Calculated properties

Calculations on the reaction AlI3* → AlI2* + I* on Al-terminated γ-TiAl(110) precovered with 3.7 CH3CH(CH3)O per nm² (1.37 nm² cell) with RPBE//rev-vdW-DF2 (remark: the saddle has no imaginary mode on a rigid slab; the layer rearranges into a higher form than its reference, and a lower one may exist; the search may have missed a lower arrangement of the layer; the barrier may be too low, as DFT didn't follow the whole path; an earlier saddle may be higher; the clean surface's value is doubtful) yield an energy of the transition state less that on the clean surface, both relative to the gas of 3.37 eV.
Calculations on the (110) surface of rock salt (Fm-3m) GaN (with water at a chemical potential of -1.0 eV from a free molecule's energy at 0 K, lowest termination found) with r²SCAN+rVV10 (remark: not checked against measurements) yield a water coverage of 9.9 H2O per nm².
Calculations on S on O's site next to Ti on Hf's site in monoclinic HfO2 in P21/c (in its lowest form at each charge) with HSE06 (remark: the supercell may bias an open shell's anisotropy; not checked against measurements) yield a lowest principal value of the elastic dipole (positive if it expands the crystal) (charge -1, Fermi level at the valence band top) of -0.3 eV, a middle principal value of the elastic dipole (positive if it expands the crystal) (charge -1, Fermi level at the valence band top) of 14.1 eV and a highest principal value of the elastic dipole (positive if it expands the crystal) (charge -1, Fermi level at the valence band top) of 18.0 eV.
With HISS, we obtain for a near-interfacial H_i defect in the a-Al$_2$O$_3$/single-layer WSe$_2$ heterostructure (3.3 Å into the amorphous Al2O3 from interface 2, bonded to 1 O at charge +1, bonded to 2 Al at charge -1, Fermi level at the VBM of monolayer WSe2, against H2 molecules) (remark: one site in one model; not checked against measurements) a formation energy (charge -1) of 1.64 eV.
Calculations on an O atom (bonded to 3 In and 1 Zn; 2.72 Å from the defect) at an O vacancy with one H 3.5 Å away (charge -1; as H on metal; the missing O was bonded to 1 Ga and 3 Zn; the metals nearest to the vacant site are Zn at 1.5 Å, Ga at 1.7 Å, Zn at 2.0 Å, In at 3.3 Å and Ga at 3.5 Å) in amorphous In-Ga-Zn oxide (In:Ga:Zn = 3:2:1) with r2SCAN (remark: not checked against measurements; a learned potential made the glass; metals trap two of the electrons, and in HSE06 such forms are almost never as stable as charge +1; without the cell's charged background, about 0.2 eV higher per unit of positive charge; with the core hole its sign may differ) yield an initial-state O 1s binding-energy shift (relative to its element's mean in the defect-free film) of -0.02 eV and an initial-state O 1s binding-energy shift (relative to the same atom without the defect) of 0.20 eV.
Calculations on the gas-phase reaction Cu(iPr-fmd) → Cu + iPr-fmd (iPr-fmd: N,N'-diisopropylformamidinato) with CCSD(T)//PBE0-D3(BJ) (remark: not checked against measurements; the program warned about an electronic state) yield a bond dissociation enthalpy at 298 K of 291.6 kJ/mol.
Calculations on the Al–Ca complex (Al$_{Y}$–Ca$_{Y}$) in C-type Y$_2$O$_3$ (charge -1, on the Y site with 6 O at 2.25 to 2.33 Å, atom: Ca with 6 O at 2.28 to 2.57 Å, part of the defect) with r2SCAN yield a Bader charge of Ca (ground state) of 1.57 e.
Calculations on a regular Si-Si bond with added N near the interface of Si4O5N2 on Si(001) (1.0 Å into the Si from interface 1) with HISS (remark: one site in one model; not checked against measurements) yield a passivation reaction energy (negative if exothermic) exchanging atoms with N2 molecules (Fermi level at mid-gap of Si) of -0.42 eV and a passivation reaction energy (negative if exothermic) from NH3, releasing 3/2 H2 (Fermi level at mid-gap of Si) of 0.81 eV.
With HSE06 on r²SCAN+rVV10 geometries, we obtain for polar orthorhombic (Pca21) Hf$_{0.5}$Zr$_{0.5}$O$_2$ with Ba on 3.12% of the cation sites and compensating vacancies on 1.56% of the O sites (clamped to the polar phase's (111) plane at +1% biaxial strain, in its own lowest orientation, one quasi-random Zr16Hf15BaO63 cell) (remark: not checked against measurements) a computed band gap (counting any defect levels) of 5.39 eV.
Calculations on gaseous RuO2I2 (name: diiododioxoruthenium) with G0W0@ωB97X-D3(BJ)//ωB97X-D3(BJ) (remark: not checked against measurements) yield a binding energy of occupied level 13 (counted from the highest, with levels of like energy grouped) of 21.4 eV, a binding energy of occupied level 14 (counted from the highest, with levels of like energy grouped) of 21.8 eV, a binding energy of occupied level 15 (counted from the highest, with levels of like energy grouped) of 29.1 eV and a binding energy of occupied level 16 (counted from the highest, with levels of like energy grouped) of 30.0 eV.
With PBEsol on HSE06 geometries, we obtain for a Pt dopant on a Si site (Pt$_{Si}$) in 4H-SiC (4H polytype, charge +1, spin 1/2, on the hexagonal site of Si, about Cs symmetry, nucleus: Si with 4 C at 1.87 to 1.90 Å, 3.14 Å from the atom with the most spin) (remark: the isotropic part lacks core polarization) an isotropic ²⁹Si hyperfine coupling a of -20.2 MHz and an axial ²⁹Si hyperfine coupling b (A∥ = a + 2b) of -1.51 MHz.
Calculations on the Hf–vacancy complex (Hf$_{Al}$–V$_{O}$) in α-Al$_2$O$_3$ (charge 0, spin 1/2, about C1 symmetry, nucleus: Al with 5 O at 1.88 to 2.02 Å, 2.91 Å from the atom with the most spin) with HSE06 (remark: the isotropic part lacks core polarization) yield an isotropic ²⁷Al hyperfine coupling a of 175 MHz and an axial ²⁷Al hyperfine coupling b (A∥ = a + 2b) of 10.0 MHz.